{"formula": "Ba2NiPdH5", "sg": "I4mm", "xc": "DFT (r2SCAN)", "density [g/cm³]": 6.03, "energy above competing phases [meV/atom]": 70, "cohesive energy [eV/atom]": 3.18, "states at Fermi level [per eV per atom]": 0.26}
{"formula": "tetragonal LaNi2B2C (lanthanum nickel borocarbide)", "sg": "#139", "xc": "DFT (r2SCAN)", "volume [Å³/atom]": 11.6}
{"formula": "rhombohedral Nb4C2PS2", "sg": "#160", "xc": "r2SCAN+rVV10, from the Fermi surface", "mean plasma frequency [eV]": 3.08}
{"formula": "tetragonal Cs2HgPdCl6", "sg": "#139", "xc": "r2SCAN+rVV10", "density [g/cm³]": 4.52, "energy above competing phases [meV/atom]": -12, "cohesive energy [eV/atom]": 2.94}
{"formula": "orthorhombic CaBN", "sg": "#63", "xc": "PBEsol with the coupling to phonons", "Sommerfeld coefficient γ [mJ/(mol K²)]": 2.08}
{"formula": "LiRaF3", "sg": "Pm-3m", "case": "gap: HSE06, wavelength: 193, thickness: 500", "xc": "r2SCAN with independent particles and HSE06's gap, at long wavelengths", "long-wave refractive index by independent particles": 1.58, "long-wave birefringence by independent particles": 0.000}
{"formula": "K2AgNbS4", "sg": "Fddd", "xc": "r2SCAN+rVV10", "density [g/cm³]": 3.14, "energy above competing phases [meV/atom]": -5, "cohesive energy [eV/atom]": 4.17}
{"formula": "trigonal CaZrTa2N4", "sg": "#164", "xc": "DFT-PBEsol", "energy of formation [eV/atom]": -1.52}
{"formula": "HfSb2Se5", "sg": "P-3m1", "xc": "r2SCAN+D4, averaged at 300 K", "mean hole mass [mₑ]": 0.54}
{"formula": "ZrMoSi", "sg": "P-62m", "xc": "DFT (r2SCAN)", "density [g/cm³]": 7.07, "energy above competing phases [meV/atom]": 93, "cohesive energy [eV/atom]": 6.00, "states at Fermi level [per eV per atom]": 0.79}
{"formula": "tetragonal ThSnSe", "sg": "#129", "xc": "DFT-PBEsol", "phonon-limited resistivity at 300 K along the best direction [μΩ cm]": 8.20, "ratio of the highest to the lowest resistivity by direction": 14.43, "phonon-limited resistivity at 77 K by Ziman's formula [μΩ cm]": 2.09, "rise of the phonon-limited resistivity with temperature at 300 K [% per K]": 0.35, "Drude lifetime of the electrons at 300 K [fs]": 21.0, "plasma energy in PBEsol [eV]": 4.43}
{"formula": "rhombohedral BaBC3N3", "sg": "#167", "case": "gap: HSE06, wavelength: 589, thickness: 500", "xc": "r2SCAN with independent particles and HSE06's gap", "electronic permittivity by independent particles": 4.23}
{"formula": "tetragonal CuZn2GaTe4", "sg": "#111", "xc": "hybrid DFT (HSE06)", "computed band gap [eV]": 0.96}
{"formula": "tetragonal K2TeI2Cl4", "sg": "#87", "xc": "DFT (r2SCAN)", "volume [Å³/atom]": 35.0}
{"formula": "NaInTe2", "sg": "I-42d", "xc": "DD-RSH-CAM with spin-orbit coupling", "computed excess of the least direct gap over the band gap by DD-RSH-CAM [eV]": 0.00}
{"formula": "monoclinic CuGa2Ge2P5", "sg": "#5", "case": "temperature: 300", "xc": "Boltzmann equation in r2SCAN", "mean lattice thermal conductivity in r2SCAN at 300 K [W/(m K)]": 44.9}
{"formula": "monoclinic RaTeI", "sg": "#14", "xc": "an independent-particle absorption spectrum (r2SCAN+rVV10, shifted to HSE06's gap)", "birefringence at 589 nm": 1.882, "refractive index at 589 nm": 3.47, "computed height of the onset of absorption above the band gap [eV]": 0.42}
{"formula": "monoclinic TlNbO3 (thallium metaniobate)", "sg": "#15", "xc": "DFT (r2SCAN)", "mean mass of the heavier carrier [mₑ]": 1.43}
{"formula": "orthorhombic Na3VSeS3", "sg": "#36", "xc": "r2SCAN+rVV10", "volume [Å³/atom]": 22.1}
{"formula": "orthorhombic HgCd2Br6", "sg": "#21", "xc": "hybrid DFT (HSE06)", "computed band gap [eV]": 3.08}
{"formula": "hexagonal LiY3SiSe6S", "sg": "#173", "xc": "r2SCAN, of the electrons alone, at long wavelengths", "birefringence": 0.028, "refractive index": 2.746}
{"formula": "hexagonal PdTl", "sg": "#191", "xc": "DFT-PBEsol", "computed band gap [eV]": 0.00}
{"formula": "rhombohedral MgAl2Te4", "sg": "#166", "xc": "r2SCAN+rVV10 with independent particles and r2SCAN+rVV10's gap", "electronic permittivity by independent particles": 7.39}
{"formula": "tetragonal BaSmCu2O5", "sg": "#123", "xc": "PBEsol, harmonic", "lowest optical phonon at Γ (negative if imaginary) by PBEsol [cm⁻¹]": 82, "highest phonon at Γ without the LO shift by PBEsol [cm⁻¹]": 513, "lowest phonon among the waves that double the cell (negative if imaginary) by PBEsol [cm⁻¹]": 53, "most imaginary phonon (negative, or 0 if there is none) by PBEsol [cm⁻¹]": 0, "top of the phonon spectrum by PBEsol [cm⁻¹]": 529, "mean phonon frequency by PBEsol [cm⁻¹]": 268}